DFT results

formula	space group	system	theory	remark	result
amorphous In-Ga-Zn oxide (In:Ga:Zn = 1:1:2)	-	metal atom (of those within 4 Å) whose 1s level changes most at interstitial H (charge +1)	HSE06 ΔSCF on r2SCAN geometries	not checked against measurements; a learned potential made the glass; without the cell's charged background, about 0.2 eV higher per unit of positive charge; some sites include a lasting rearrangement of the glass	Ga 2p BE shift vs. the defect-free film's Ga mean (average of 11 Ga sites) 0.26 eV; minimum Ga 2p core-level binding-energy shift over 11 Ga sites (relative to the Ga mean in the defect-free film) -0.23 eV; shift in Ga 2p core-electron binding energy (ΔCEBE) from the Ga average of the film without defects, maximum of 11 gallium sites 0.55 eV; In 3d BE shift vs. the defect-free film's In mean (average of 6 In sites) 0.15 eV; minimum In 3d core-level binding-energy shift over 6 In sites (relative to the In mean in the defect-free film) -0.28 eV; shift in In 3d core-electron binding energy (ΔCEBE) from the In average of the film without defects, maximum of 6 indium sites 0.43 eV
bilayer of a-HfO2 on top of a-InGaZn4O7	-	Ga atom (bonded to 3 O at 1.82 to 1.96 Å and 1 Zn at 2.40 Å; 2.0 Å from the defect's centre; 2.6 Å into the amorphous InGaZn4O7 from the interface) at an O vacancy (charge 0; 2.0 Å into the amorphous InGaZn4O7 from the interface) in a stack	PBEsol ΔSCF on HSE06 geometries	atoms' shifts narrowly missed their lab check; one small model of the interface; includes a wider rearrangement of the stack; atoms move off their sites	Ga 2p CLS vs. mean BE inside defect-free a-InGaZn4O7 -0.62 eV; initial-state Ga 2p CLS vs. the mean line of the defect-free a-InGaZn4O7 interior -0.11 eV; final-state contribution to the Ga 2p core-level shift relative to the mean line inside defect-free amorphous InGaZn4O7 -0.51 eV
monoclinic ZrO2	P21/c	Ga-F pair (Ga_Zr–F_i), charge -2, on the O site with 3 Zr at 2.05 to 2.16 Å, atom: Ga with 5 O at 1.91 to 2.30 Å, part of the defect	HSE06 ΔSCF on r2SCAN geometries	such values missed their lab check, which had only other elements	Ga 2p core-level binding energy shift relative to substitutional Ga on the Zr site in charge state -1 0.02 eV
Ga2O3 (amorphous)	-	Ga atom (with a share of the trapped electrons; neighbours O at 1.92, 1.95 and 1.97 Å; H at 1.95 Å; nearest metal Ga at 2.48 Å; 1.46 Å from the defect) at an O vacancy holding one H (charge -1; as H on metal; the missing O was bonded to 3 Ga; nearest metals Ga at 1.5 Å, Ga at 1.8 Å, Ga at 2.2 Å, Ga at 3.3 Å and Ga at 3.4 Å)	LAK ΔSCF on r2SCAN geometries	not checked against measurements; a learned potential made the glass; metals trap two of the electrons; without the cell's charged background, about 0.2 eV higher per unit of positive charge	Ga 2p core-level shift (CLS) from the mean Ga binding energy in the pristine film -0.48 eV